Calculated properties

formula & space group & method & result \\
\hline
Ni3InAs & P-6m2 & a learned potential, quasi-harmonic to first order, on a structure that the potential relaxed and DFT didn't & mean linear thermal expansion at 300 K by a learned potential 15.4 10⁻⁶/K; mean Grüneisen parameter at 300 K by a learned potential 2.34; thermal pressure coefficient at 300 K by a learned potential 6.48 MPa/K; thermal expansion along a at 300 K by a learned potential 12.5 10⁻⁶/K; thermal expansion along b at 300 K by a learned potential 12.5 10⁻⁶/K; thermal expansion along c at 300 K by a learned potential 21.4 10⁻⁶/K \\
ScZrGe₂ & #63 & a learned potential, quasi-harmonic to first order, on a structure that the potential relaxed and DFT didn't & mean linear thermal expansion at 300 K by a learned potential 9.6 10⁻⁶/K; mean linear thermal expansion from 300 to 1000 K by a learned potential 10.2 10⁻⁶/K; mean Grüneisen parameter at 300 K by a learned potential 1.55; thermal pressure coefficient at 300 K by a learned potential 3.05 MPa/K; thermal expansion along a at 300 K by a learned potential 7.5 10⁻⁶/K; thermal expansion along b at 300 K by a learned potential 10.0 10⁻⁶/K \\
Zr₂CSb & #194 & a learned potential, quasi-harmonic to first order, on a structure that the potential relaxed and DFT didn't & mean linear thermal expansion at 300 K by a learned potential 7.2 10⁻⁶/K; mean linear thermal expansion from 300 to 1000 K by a learned potential 7.9 10⁻⁶/K; mean Grüneisen parameter at 300 K by a learned potential 1.60; thermal pressure coefficient at 300 K by a learned potential 3.22 MPa/K; thermal expansion along a at 300 K by a learned potential 5.8 10⁻⁶/K; thermal expansion along b at 300 K by a learned potential 5.8 10⁻⁶/K \\
Zr₃Ti₂NiSb₃ & #193 & a learned potential, quasi-harmonic to first order, on a structure that the potential relaxed and DFT didn't & mean linear thermal expansion at 300 K by a learned potential 9.4 10⁻⁶/K; mean linear thermal expansion from 300 to 1000 K by a learned potential 9.8 10⁻⁶/K; mean Grüneisen parameter at 300 K by a learned potential 1.76; thermal pressure coefficient at 300 K by a learned potential 3.60 MPa/K; thermal expansion along a at 300 K by a learned potential 7.9 10⁻⁶/K; thermal expansion along b at 300 K by a learned potential 7.9 10⁻⁶/K \\